{"formula": "beta-Ga₂O₃", "sg": "C2/m, no. 12", "case": "H–vacancy complex (Hᵢ–Vac_O), O site type: 3 × Ga at mean 1.91 Å, spin polarization 0 μB at q = +3 and 1 μB at q = +2, metastable minimum used for q = +3", "xc": "HISS + one-dimensional multiphonon theory with HSE06 coupling", "remark": "it has rearranged away from the named sites; one charge is never the lowest (negative U); the pair isn't bound at some charges; one vibration describes it poorly; from an extrapolated curve; near or past the s-wave limit, so it only shows fast capture; such values missed their lab check badly, and real capture can be far faster", "direct multiphonon capture cross-section at 300 K (electron capture at charge +3) [cm²]": 3.3e-12}
{"formula": "bixbyite In₂O₃", "sg": "Ia-3, no. 206", "case": "Fe atom occupying an In lattice site (FeIn), In site type: 6 × O at mean 2.18 Å, spin polarization 3 μB at q = +2 and 4 μB at q = +1, metastable minimum used for q = +1", "xc": "r2SCAN + one-dimensional multiphonon theory with HSE06 coupling", "remark": "a lower electronic state was found; the host also self-traps holes; the repulsion is overstated; such values missed their lab check badly, and real capture can be far faster", "direct multiphonon capture cross-section at 300 K (hole capture at charge +1) [cm²]": 2.6e-21}
{"formula": "low quartz (SiO₂)", "case": "interstitial Ag atom (Agᵢ), total magnetic moment 0 μB for q = +1 and 1 μB for q = 0", "xc": "r2SCAN + one-dimensional multiphonon theory with HSE06 coupling", "remark": "one charge is never the lowest (negative U); one vibration describes it poorly; from an extrapolated curve; near or past the s-wave limit, so it only shows fast capture; such values missed their lab check badly, and real capture can be far faster", "direct multiphonon capture cross-section at 300 K (electron capture at charge +1) [cm²]": 2.3e-11}
{"formula": "zinc-blende InP", "sg": "F-43m", "case": "Ir on In's site, net spin 1 μB at charge +1 and 2 μB at charge 0", "xc": "r2SCAN + one-dimensional multiphonon theory with HSE06 coupling", "remark": "the spin is unsure; from an extrapolated curve; other routes probably dominate; such values missed their lab check badly, and real capture can be far faster", "direct multiphonon capture cross-section at 300 K (electron capture at charge +1) [cm²]": 1.4e-22, "direct multiphonon capture cross-section at 300 K (hole capture at charge 0) [cm²]": 2.4e-18}
{"formula": "baddeleyite-type HfO₂", "case": "Hf vacancy defect (VHf), total magnetic moment 1 μB for q = +1 and 0 μB for q = 0", "xc": "HISS + one-dimensional multiphonon theory with HSE06 coupling", "remark": "the same atoms are lower as another defect; the host also self-traps holes; such values missed their lab check badly, and real capture can be far faster", "direct multiphonon capture cross-section at 300 K (hole capture at charge 0) [cm²]": 6.7e-15}
{"formula": "InGaZnO4", "sg": "P2/m", "case": "Se on O's site, with its cations ordered, on the O site with 1 Ga + 3 In neighbours at a mean 2.15 Å, net spin 1 μB at charge +3 and 0 μB at charge +2, in a metastable form at charge +2", "xc": "HSE06 + one-dimensional multiphonon theory", "remark": "it has rearranged away from the named sites; one charge is never the lowest (negative U); an unsure charge correction; one vibration describes it poorly; from an extrapolated curve; other routes probably dominate; such values missed their lab check badly, and real capture can be far faster", "direct multiphonon capture cross-section at 300 K (electron capture at charge +3) [cm²]": 3.5e-15, "direct multiphonon capture cross-section at 150 K (electron capture at charge +3) [cm²]": 2.1e-15, "direct multiphonon capture cross-section at 450 K (electron capture at charge +3) [cm²]": 4.8e-15, "direct multiphonon capture coefficient at 300 K (electron capture at charge +3) [cm³/s]": 8.2e-08, "activation energy of the capture cross-section near 300 K (electron capture at charge +3) [eV]": 0.02}
{"formula": "Ge-I", "case": "H–C complex (Hᵢ–C_Ge), net spin moment: 1 μB for charge 0, 0 μB for charge -1, metastable defect configuration for charge 0", "xc": "HISS + one-dimensional multiphonon theory with HSE06 coupling", "remark": "it has rearranged away from the named sites; from an extrapolated curve; such values missed their lab check badly, and real capture can be far faster", "direct multiphonon capture cross-section at 300 K (electron capture at charge 0) [cm²]": 1.8e-15}
{"formula": "Si-I", "case": "substitutional Pd atom (PdSi), total magnetic moment 0 μB for q = 0 and 1 μB for q = -1", "xc": "DD-r2SCAN + one-dimensional multiphonon theory with HSE06 coupling", "remark": "the spin is unsure; the carrier changes its orbital on the way; from an extrapolated curve; such values missed their lab check badly, and real capture can be far faster", "direct multiphonon capture cross-section at 300 K (electron capture at charge 0) [cm²]": 3.6e-17}
{"formula": "4H-SiC", "sg": "P6₃mc, no. 186", "case": "Au atom occupying a Si lattice site (AuSi), h configuration on the Si sublattice, M(q = +1) = 2 μ_B, M(q = 0) = 3 μ_B", "xc": "HSE06 + one-dimensional multiphonon theory", "remark": "from an extrapolated curve; such values missed their lab check badly, and real capture can be far faster", "direct multiphonon capture cross-section at 300 K (hole capture at charge 0) [cm²]": 1.8e-15, "direct multiphonon capture cross-section at 150 K (hole capture at charge 0) [cm²]": 2.3e-15, "direct multiphonon capture cross-section at 450 K (hole capture at charge 0) [cm²]": 1.8e-15, "direct multiphonon capture coefficient at 300 K (hole capture at charge 0) [cm³/s]": 1.6e-08, "activation energy of the capture cross-section near 300 K (hole capture at charge 0) [eV]": 0.00}
{"formula": "beta-Si3N4", "sg": "P63/m", "case": "interstitial Ag, net spin 1 μB at charge -2 and 0 μB at charge -3", "xc": "DD-r2SCAN + one-dimensional multiphonon theory with HSE06 coupling", "remark": "one charge is never the lowest (negative U); the repulsion is overstated; such values missed their lab check badly, and real capture can be far faster", "direct multiphonon capture cross-section at 300 K (electron capture at charge -2) [cm²]": 3.5e-21}
{"formula": "alpha-GaN", "case": "vacancy–vacancy complex (VN–VGa), total magnetic moment 1 μB for q = -1 and 0 μB for q = -2", "xc": "HISS + one-dimensional multiphonon theory with HSE06 coupling", "remark": "from an extrapolated curve; other routes probably dominate; such values missed their lab check badly, and real capture can be far faster", "direct multiphonon capture cross-section at 300 K (hole capture at charge -2) [cm²]": 4.9e-21}
{"formula": "hexagonal La2O3", "sg": "P-3m1", "case": "Zn on La's site, net spin 0 μB at charge -1 and 1 μB at charge -2", "xc": "HSE06 + one-dimensional multiphonon theory", "remark": "one charge is never the lowest (negative U); one vibration describes it poorly; from an extrapolated curve; other routes probably dominate; such values missed their lab check badly, and real capture can be far faster", "direct multiphonon capture cross-section at 300 K (electron capture at charge -1) [cm²]": 2.3e-22, "direct multiphonon capture cross-section at 450 K (electron capture at charge -1) [cm²]": 4.8e-21, "direct multiphonon capture coefficient at 300 K (electron capture at charge -1) [cm³/s]": 2.7e-15, "activation energy of the capture cross-section near 300 K (electron capture at charge -1) [eV]": 0.23}
{"formula": "zinc blende SiGe", "case": "vacancy–Sb complex (VGe–SbSi), alloy with ordered site occupancy, spin-only moment 1 μ_B at charge state 0, 0 μ_B at charge state -1", "xc": "r2SCAN + one-dimensional multiphonon theory with HSE06 coupling", "remark": "the same atoms are lower as another defect; may be a broken-symmetry spin state; it has rearranged away from the named sites; a lower electronic state was found; the carrier changes its orbital on the way; one vibration describes it poorly; from an extrapolated curve; other routes probably dominate; such values missed their lab check badly, and real capture can be far faster", "direct multiphonon capture cross-section at 300 K (hole capture at charge -1) [cm²]": 2.3e-22}
{"formula": "rutile SnO2", "sg": "P42/mnm", "case": "W on Sn's site, net spin 0 μB at charge +2 and 1 μB at charge +1", "xc": "r2SCAN + one-dimensional multiphonon theory with HSE06 coupling", "remark": "other routes probably dominate; such values missed their lab check badly, and real capture can be far faster", "direct multiphonon capture cross-section at 300 K (hole capture at charge +1) [cm²]": 1.1e-21}
{"formula": "monoclinic ZrO2", "sg": "P21/c", "case": "W on Zr's site, net spin 2 μB at charge 0 and 3 μB at charge -1", "xc": "r2SCAN + one-dimensional multiphonon theory with HSE06 coupling", "remark": "from an extrapolated curve; other routes probably dominate; such values missed their lab check badly, and real capture can be far faster", "direct multiphonon capture cross-section at 300 K (electron capture at charge 0) [cm²]": 1.4e-20}
{"formula": "HfZrO₄", "sg": "Pc, no. 7", "case": "Ga atom occupying a Hf lattice site (GaHf), total magnetic moment 1 μB for q = -2 and 0 μB for q = -3", "xc": "HSE06 + one-dimensional multiphonon theory", "remark": "one charge is never the lowest (negative U); the same atoms are lower as another defect; such values missed their lab check badly, and real capture can be far faster", "direct multiphonon capture cross-section at 300 K (electron capture at charge -2) [cm²]": 7.1e-20, "direct multiphonon capture cross-section at 150 K (electron capture at charge -2) [cm²]": 1.3e-21, "direct multiphonon capture cross-section at 450 K (electron capture at charge -2) [cm²]": 5.3e-19, "direct multiphonon capture coefficient at 300 K (electron capture at charge -2) [cm³/s]": 6.1e-13, "activation energy of the capture cross-section near 300 K (electron capture at charge -2) [eV]": 0.14}